Q: What does r2SCAN shifted to the HSE06 gap give for Cs4K2CuSi2O8 (P42/mnm)?
A: The onset of direct absorption at 1 per μm is 4.46 eV, the computed onset above band gap is 0.80 eV, the onset of direct absorption at 10 per μm is 5.10 eV, the direct absorption at 589 nm is 0.00 per μm and the efficiency of an ideal solar cell 0.5 μm thick by direct absorption is 0.0 %.

Task: estimate the r2SCAN+rVV10 shifted to the HSE06 gap result for K4H2S (I41/amd).
Answer: onset of direct absorption at 1 per μm 4.36 eV, computed onset above band gap 0.00 eV, onset of direct absorption at 10 per μm 4.40 eV, direct absorption at 589 nm 0.00 per μm and efficiency of an ideal solar cell 0.5 μm thick by direct absorption 0.0 %

Task: estimate the r2SCAN+U shifted to the HSE06 gap result for Fe3B7O13F boracite.
Answer: onset of direct absorption at 1 per μm 4.51 eV, computed onset above band gap 0.39 eV, onset of direct absorption at 10 per μm 6.50 eV, direct absorption at 589 nm 0.00 per μm and efficiency of an ideal solar cell 0.5 μm thick by direct absorption 0.0 %

Q: What does r2SCAN shifted to the HSE06 gap give for K3Sc2InO6 (C2/m)?
A: The onset of direct absorption at 1 per μm is 5.30 eV, the computed onset above band gap is 0.13 eV, the onset of direct absorption at 10 per μm is 5.74 eV, the direct absorption at 589 nm is 0.00 per μm and the efficiency of an ideal solar cell 0.5 μm thick by direct absorption is 0.0 %.

Task: estimate the r2SCAN+rVV10 shifted to the HSE06 gap result for RbAgThCl6 (P-31c).
Answer: onset of direct absorption at 1 per μm 5.31 eV, computed onset above band gap 0.02 eV, onset of direct absorption at 10 per μm 5.49 eV, direct absorption at 589 nm 0.00 per μm and efficiency of an ideal solar cell 0.5 μm thick by direct absorption 0.0 %

Task: estimate the r2SCAN shifted to the HSE06 gap result for BaCaAlF7 (P2/c).
Answer: onset of direct absorption at 1 per μm 9.83 eV, computed onset above band gap 0.33 eV, onset of direct absorption at 10 per μm 10.75 eV, direct absorption at 589 nm 0.00 per μm and efficiency of an ideal solar cell 0.5 μm thick by direct absorption 0.0 %

Task: estimate the r2SCAN shifted to the HSE06 gap result for CaAl4O7 (C2/c).
Answer: onset of direct absorption at 1 per μm 6.44 eV, computed onset above band gap 0.26 eV, onset of direct absorption at 10 per μm 7.44 eV, direct absorption at 589 nm 0.00 per μm and efficiency of an ideal solar cell 0.5 μm thick by direct absorption 0.0 %

Q: What does r2SCAN shifted to the HSE06 gap give for SrZn(SO4)2 (R-3)?
A: The onset of direct absorption at 1 per μm is 8.20 eV, the computed onset above band gap is 0.80 eV, the onset of direct absorption at 10 per μm is 8.42 eV, the direct absorption at 589 nm is 0.00 per μm and the efficiency of an ideal solar cell 0.5 μm thick by direct absorption is 0.0 %.

Q: What does r2SCAN+rVV10 shifted to the HSE06 gap give for C20H32MnN6O12 (P-1)?
A: The onset of direct absorption at 1 per μm is 5.03 eV, the computed onset above band gap is 1.53 eV, the onset of direct absorption at 10 per μm is 5.19 eV, the direct absorption at 589 nm is 0.00 per μm and the efficiency of an ideal solar cell 0.5 μm thick by direct absorption is 0.1 %.

Q: What does r2SCAN shifted to the HSE06 gap give for CuZnP2O7 (P21/c)?
A: The onset of direct absorption at 1 per μm is 4.31 eV, the computed onset above band gap is 0.11 eV, the onset of direct absorption at 10 per μm is 4.54 eV, the direct absorption at 589 nm is 0.00 per μm and the efficiency of an ideal solar cell 0.5 μm thick by direct absorption is 0.0 %.

Q: What does r2SCAN+rVV10 shifted to the HSE06 gap give for CeP2O6F2 (P-3m1)?
A: The onset of direct absorption at 1 per μm is 3.29 eV, the computed onset above band gap is 0.17 eV, the onset of direct absorption at 10 per μm is 3.58 eV, the direct absorption at 589 nm is 0.00 per μm and the efficiency of an ideal solar cell 0.5 μm thick by direct absorption is 2.2 %.

Task: estimate the r2SCAN+U shifted to the HSE06 gap result for TlPbUCl6 (P-31c).
Answer: onset of direct absorption at 1 per μm 2.91 eV, computed onset above band gap 0.12 eV, onset of direct absorption at 10 per μm 3.46 eV, direct absorption at 589 nm 0.00 per μm and efficiency of an ideal solar cell 0.5 μm thick by direct absorption 5.4 %

Q: What does r2SCAN shifted to the HSE06 gap give for NaTaO3 (Cmcm)?
A: The onset of direct absorption at 1 per μm is 4.53 eV, the computed onset above band gap is 0.62 eV, the onset of direct absorption at 10 per μm is 4.75 eV, the direct absorption at 589 nm is 0.00 per μm and the efficiency of an ideal solar cell 0.5 μm thick by direct absorption is 0.0 %.

Task: estimate the r2SCAN+U+rVV10 shifted to the HSE06 gap result for Ni(NH3)4(NO2)2 (C2/m).
Answer: onset of direct absorption at 1 per μm 3.84 eV, computed onset above band gap 0.19 eV, onset of direct absorption at 10 per μm 5.80 eV, direct absorption at 589 nm 0.00 per μm and efficiency of an ideal solar cell 0.5 μm thick by direct absorption 0.3 %

Task: estimate the r2SCAN shifted to the HSE06 gap result for Ag2ZnZr2F14 (C2/m).
Answer: onset of direct absorption at 1 per μm 3.04 eV, computed onset above band gap 0.08 eV, onset of direct absorption at 10 per μm 3.21 eV, direct absorption at 589 nm 0.00 per μm and efficiency of an ideal solar cell 0.5 μm thick by direct absorption 3.9 %

Q: What does r2SCAN+U shifted to the HSE06 gap give for LiCeF4 (I41/a)?
A: The onset of direct absorption at 1 per μm is 4.77 eV, the computed onset above band gap is 0.02 eV, the onset of direct absorption at 10 per μm is 6.95 eV, the direct absorption at 589 nm is 0.00 per μm and the efficiency of an ideal solar cell 0.5 μm thick by direct absorption is 0.0 %.

Q: What does r2SCAN shifted to the HSE06 gap give for La3O3(AsO4) (C2/m)?
A: The onset of direct absorption at 1 per μm is 5.57 eV, the computed onset above band gap is 0.23 eV, the onset of direct absorption at 10 per μm is 6.61 eV, the direct absorption at 589 nm is 0.00 per μm and the efficiency of an ideal solar cell 0.5 μm thick by direct absorption is 0.0 %.

Task: estimate the r2SCAN+U shifted to the HSE06 gap result for AgCoAsO4 (I-4).
Answer: onset of direct absorption at 1 per μm 3.51 eV, computed onset above band gap 0.76 eV, onset of direct absorption at 10 per μm 4.92 eV, direct absorption at 589 nm 0.00 per μm and efficiency of an ideal solar cell 0.5 μm thick by direct absorption 1.3 %

Q: What does r2SCAN+rVV10 shifted to the HSE06 gap give for KIn2AcBr6 (R3)?
A: The onset of direct absorption at 1 per μm is 4.17 eV, the computed onset above band gap is 0.20 eV, the onset of direct absorption at 10 per μm is 4.21 eV, the direct absorption at 589 nm is 0.00 per μm and the efficiency of an ideal solar cell 0.5 μm thick by direct absorption is 0.0 %.

Q: What does r2SCAN+rVV10 shifted to the HSE06 gap give for RbMg2In2Cl7 (C2/m)?
A: The onset of direct absorption at 1 per μm is 4.32 eV, the computed onset above band gap is 0.08 eV, the onset of direct absorption at 10 per μm is 4.38 eV, the direct absorption at 589 nm is 0.00 per μm and the efficiency of an ideal solar cell 0.5 μm thick by direct absorption is 0.0 %.

Q: What does r2SCAN+rVV10 shifted to the HSE06 gap give for C14H13Cl2NO2S (P-1)?
A: The onset of direct absorption at 1 per μm is 4.50 eV, the computed onset above band gap is 0.02 eV, the onset of direct absorption at 10 per μm is 4.80 eV, the direct absorption at 589 nm is 0.00 per μm and the efficiency of an ideal solar cell 0.5 μm thick by direct absorption is 0.0 %.

Q: What does r2SCAN shifted to the HSE06 gap give for BeAlF5 (C2/c)?
A: The onset of direct absorption at 1 per μm is 11.25 eV, the computed onset above band gap is 0.58 eV, the onset of direct absorption at 10 per μm is 11.56 eV, the direct absorption at 589 nm is 0.00 per μm and the efficiency of an ideal solar cell 0.5 μm thick by direct absorption is 0.0 %.

Task: estimate the r2SCAN shifted to the HSE06 gap result for BaSm2PtO5 (P4/mbm) (remark: 4f levels left out).
Answer: onset of direct absorption at 1 per μm 4.01 eV, computed onset above band gap 0.12 eV, onset of direct absorption at 10 per μm 4.33 eV, direct absorption at 589 nm 0.00 per μm and efficiency of an ideal solar cell 0.5 μm thick by direct absorption 0.0 %

Task: estimate the r2SCAN+rVV10 shifted to the HSE06 gap result for PtSO4 (Ibam).
Answer: onset of direct absorption at 1 per μm 3.86 eV, computed onset above band gap 0.76 eV, onset of direct absorption at 10 per μm 6.06 eV, direct absorption at 589 nm 0.00 per μm and efficiency of an ideal solar cell 0.5 μm thick by direct absorption 0.2 %